formula, space group, case, functional, remark, result
Sc dopant on the Al sublattice at the (21-30)-plane 180° domain wall in wurtzite AlN, -, "+2% biaxial basal-plane strain, IDB* whose step shifts kinks spaced 2½ cells apart, defect in charge state 0, 82 Å² of boundary per defect", LDA on r²SCAN+rVV10 geometries, not checked against measurements, "Ea for the wall step through the defect, easier direction 0.608 eV; barrier to the wall stepping through the defect in the less favourable direction 0.615 eV; overall activation energy for the domain wall to cross the defect, easier direction 0.917 eV; ΔE_barrier for the DW to pass the defect, overall, harder direction 0.966 eV; domain-wall propagation barrier in the absence of the defect, at equal wall area 0.779 eV"
F⁻-assisted hydrolysis of the Si–Si bond in the silicon cluster model Si(SiH3)2(OH)-SiH3 in aqueous solution, -, "3 additional explicit water molecules, 1 M etchant, direct pathway without adduct formation", ωB97M-V/SMD//B3LYP-D4, this method missed its lab check, "ΔGRC relative to isolated reactants (T = 25 °C) 16.3 kJ mol⁻¹; Gibbs energy change ΔG at 25 °C on going from the separate reactants to the first transition state (in which Si–O forms, Si–Si breaks and H is transferred) 82.9 kJ mol⁻¹; ΔG of the intermediate vs. separated reactants (bond broken, new group bound to the center, 25 °C) 67.6 kJ mol⁻¹; Gibbs energy ΔG of transition state 2 (transfer of hydrogen) relative to the infinitely separated reactants at 25 °C 72.2 kJ mol⁻¹; ΔG of the product complex vs. separated reactants (25 °C) -69.3 kJ mol⁻¹"
clean tungsten (110) surface, -, "reaction Ru(tmm)(CO)3 → Ru(tmm)(CO)2* + CO* (Ru(tmm)(CO)3 = tricarbonyl(trimethylenemethane)ruthenium) at a full inhibitor layer of (dimethylamino)trimethylsilane (bound by SiMe3(NMe2) → SiC5H14N* + ½ H2; 2.0 per nm²), 1.48 nm² supercell, gas pressure 10 Pa", transition-state theory on optB88-vdW//r²SCAN+rVV10, "not checked against measurements; from a constrained structure, not a true saddle; the inhibitors move aside, over an unknown barrier; the rate leaves out the wait in a deeper state, so may be far too fast; the top may be a constrained point on the way into the layer; with estimated vibrations", decadic logarithm of the rate coefficient in s⁻¹ for reaction out of the adsorbed state at 250 °C -5.0
isolated Rh atom on free-standing monolayer h-BN with a four-atom hole (one N and its 3 neighbours) passivated by one H on each of its 6 rim atoms, -, -, rev-vdW-DF2 on r²SCAN+rVV10 geometries, not checked against measurements, penetration barrier through the sheet from the landing site 0.44 eV; barrier to cross the sheet from its most stable binding site 0.45 eV
gas-phase reaction Ta(NtBu)H(NEt2)2 → Ta(NtBu)(NEt2) + HNEt2, -, -, transition-state theory on ωB97M(2)//PBE0-D3(BJ), not checked against measurements; the saddle lies below the separated products, "common logarithm of the unimolecular rate coefficient in the high-pressure limit (s⁻¹), 200 °C -17.2; common logarithm of the unimolecular rate coefficient in the high-pressure limit (s⁻¹), 300 °C -10.6; common logarithm of the unimolecular rate coefficient in the high-pressure limit (s⁻¹), 400 °C -6.1"
a-Ta2O5 slab with 4.7 surface OH per nm², -, "reaction O-H* + MoCl5 → O-MoCl4* + HCl at a full inhibitor layer of bis(dimethylamino)dimethylsilane (bound by SiMe2(NMe2)2 + H* → SiC4H12N* + C2H7N; 3.1 per nm²), less one molecule per cell,, 1.27 nm² supercell, gas pressure 10 Pa", transition-state theory on rev-vdW-DF2//r²SCAN+rVV10, not checked against measurements; an unconfirmed saddle; one patch of a glass that a learned potential made; other bonds change too; the slab has a lower form; with estimated vibrations, log10 of the probability of reaction per gas-surface collision at 400 °C -2.4
LaCl3 surface with (10-10) orientation, -, "reaction La* + 3 Cl* + 2 CO(g) → La vacancy + LaCl3(CO)2(g) at a top La atom (originally bonded to 8 Cl), surface unit cell of 1.96 nm²", r²SCAN+rVV10, not checked against measurements, energy of the overall reaction per atom removed 3.99 eV
the reaction Ru(PhEt)(chd)* → Ru(cyclo[C(CHCH3)CHCHCHCHCH])(chd)* + H* on Ru(0001), -, "PhEt: ethylbenzene, chd: 1,3-cyclohexadiene", harmonic transition-state theory on rev-vdW-DF2, this method missed its lab check on barriers, "base-10 logarithm of the forward reaction rate constant in s⁻¹ at 200 °C 11.3; base-10 logarithm of the forward reaction rate constant in s⁻¹ at 300 °C 11.7; base-10 logarithm of the forward reaction rate constant in s⁻¹ at 400 °C 12.0; log10(k_rev/s⁻¹) at 300 °C, per site at unit coverages -12.4; log10 of the reactive sticking coefficient at 300 °C 0.0"
B-substituted wurtzite GaN (8.33% cation-site substitution), -, "(0001) epitaxial film, 0% biaxial strain, alloy modeled by one Ga44B4N48 SQS", LDA, not checked against measurements, electromechanical coupling coefficient k_t² 1.1 %
HfZrO4, Pc, "F on O's site, polar orthorhombic phase, Hf and Zr in alternate (001) planes, charge 0, spin 1/2, on the O site with 1 Hf and 2 Zr at a mean 2.11 Å, about C1 symmetry, nucleus: Zr with 6 O at 2.11 to 2.39 Å and 1 F at 2.20 Å, with the most spin", DD-PBE0 on HSE06 geometries, -, integrated spin magnetization in the atom's Voronoi volume 0.450 electrons
shorted MIM structure with iridium-terminated IrAl(001) plates and a (001)-oriented P4mm BaTiO3 insulator, -, "17 cation layers, TiO2-terminated, CsCl-type IrAl strained to match the film, abrupt interfaces, single domain", LDA on r²SCAN+rVV10 geometries, "not checked against measurements; the electrode is strained by up to 6.2%; carriers spilled into the film in r2SCAN+rVV10, so barriers and fields reflect a pinned band edge, not the interface", out-of-plane electric field E_film (negative if opposed to the polarization P) -1.3 MV/cm
reaction Zr(N(CH3)2)3* → Zr(N(CH3)2)2* + N(CH3)2* on Si-terminated ZrSi2(021) (axes c < a < b), -, -, RPBE//rev-vdW-DF2, -, forward activation barrier from the adsorbed reactant 0.13 eV
a-InGaZnO4 (cooling rate 3 K/ps), -, "Ga atom (neighbours O at 1.83, 1.88, 1.88 and 1.88 Å; nearest metal In at 3.18 Å; 2.4 Å from the defect) at interstitial H (charge 0; as H on metal; nearest metals Zn at 1.8 Å, Ga at 2.1 Å, Ga at 2.4 Å, Ga at 2.6 Å and Ga at 3.3 Å)", r²SCAN, a learned potential made the glass; the structure isn't a minimum in HSE06; this method's Ga and In couplings were 30 to 70% too small in two measured radicals; the isotropic part lacks core polarization; this form is never the stable one in HSE06, isotropic hyperfine coupling a_iso of gallium-69 -41.1 MHz; smallest-magnitude principal value of the ⁶⁹Ga hyperfine tensor -39.9 MHz; gallium-69 principal hyperfine parameter A of intermediate magnitude -40.9 MHz; gallium-69 principal hyperfine parameter A of largest magnitude -42.7 MHz
amorphous Ga2O3 (a-Ga2O3), -, "O atom (neighbours Ga at 1.87 Å (which has 5 O), Ga at 1.89 Å (5 O), Ga at 1.89 Å (4 O); 2.71 Å from the defect) at an O vacancy (charge +2; the missing O was bonded to 3 Ga; nearest metals Ga at 1.9 Å, Ga at 2.1 Å, Ga at 2.3 Å, Ga at 3.0 Å and Ga at 3.1 Å)", LAK on r²SCAN geometries, such values missed their lab check; a learned potential made the glass; includes a lasting rearrangement of the glass, ¹⁷O C_Q 5.14 MHz; electric field gradient asymmetry parameter 0.59
β-silicon nitride, -, "C-on-Si substitution, charge -3, spin 1/2, about C1 symmetry, nucleus: Si with 4 N at 1.73 to 1.77 Å, 3.03 Å from the atom with the most spin", PBEsol on HSE06 geometries, this charge is never the stable one, integrated spin magnetization in the atom's Voronoi volume 0.028 electrons
polar Pca2₁ phase of HfO2 with 18.8 cat.% Dy and compensating vacancies on 4.69% of O sites, -, "mechanically free, single Hf26Dy6O61 SQS, monodomain, long axis as 1, polarization as 3, sign of P taken from the fluorite reference", r²SCAN, not checked against measurements; the polar phase is strongly distorted, e33 -0.22 C/m2; e31 0.06 C/m2; e32 -0.25 C/m2; e15 0.21 C/m2; e24 0.64 C/m2